DFT results

According to r2SCAN+rVV10, the (010) facet of Bi2InS4Cl (C2/m) (thickness t = 5.8 Å) has a CBM depth below vacuum of 4.27 eV.
At the r2SCAN-L level, MnFeAu8Zn6 (I4/mmm) shows a total magnetic moment per atom of 0.45 μB per atom.
At the r2SCAN level, a neutral titanium vacancy defect in TiMoN (P4/nmm) (supercell size: 24 atoms) shows an electronic density of states near the Fermi level (within about 0.4 eV) of 0.496 states/eV per atom.
According to BEEF-vdW, Ta4V4Ga3Ge (P2/m) has an electronic density of states near the Fermi level (within about 0.4 eV) of 0.742 states/eV per atom.
At the r2SCAN level, LaAgS2O8 (P-3m1) shows a volume of 14.9 Å^3/atom.
At the BEEF-vdW level, SrCuPtGe2 (I-4m2) shows an electronic density of states near the Fermi level (within about 0.4 eV) of 0.474 states/eV per atom.
According to HISS, a molybdenum atom occupying an iron lattice site (site 2 of 3) in Fe4Co3NiB4 (Amm2) (1 out of 12) has an electronic density of states near the Fermi level (within about 0.4 eV) of 0.224 states/eV per atom, a spin polarisation in the vicinity of the Fermi level of -10.80 %, a net magnetic moment of the simulation cell (spin only) of 47.89 μB and a maximum site-projected spin moment of 3.190 μB.
At the HISS level, the (010) facet of PtSn2 (P21/c) (thickness t = 6.6 Å) shows an electron work function of 4.36 eV.
At the HSE06 level, MAX-phase Zr2InN shows an electronic density of states near the Fermi level (within about 0.4 eV) of 0.323 states/eV per atom.
At the r2SCAN+SOC level, a copper atom occupying a zinc lattice site in VIr2Zn (P4/mmm) (1 out of 8) shows a substitution energy of 0.75 eV.
According to r2SCAN+SOC, the (101) facet of Pd5Cu4 (I4/mmm) (thickness t = 13.4 Å) (remark: doubtful: it includes the strain energy of another functional's geometry) has a specific surface energy of 1.74 J/m2.
At the HSE06 level, the (100) facet of MgCoGe (P4/nmm) (thickness t = 17.3 Å) shows an electronic density of states near the Fermi level (within about 0.2 eV) of 0.417 states/eV per atom.
According to PBEsol, a neutral Na-on-Bi antisite (11-fold site) in CsNa5Bi2 (P3m1) (32-atom cell) has a mean radial displacement of the defect's first coordination shell (positive outward) of 0.165 Å and a maximum atomic displacement in the host lattice of 0.447 Å.
At the r2SCAN level, TiNb2Al2 (P4/mbm) shows an electronic density of states near the Fermi level (within about 0.4 eV) of 0.724 states/eV per atom.
At the PET-OMAD-S (machine-learned potential) level, the (001) surface of ScNbGe (P4/nmm) (22.1 Å film) shows a specific surface energy of 0.99 J/m2.
At the r2SCAN level, a (101)-oriented film of Sr2YCu3O6 (about 11 Å thick, orientation given in the ordered crystal's axes, with gold in place of the outermost copper) (remark: doubtful) shows an electron work function of 4.73 eV.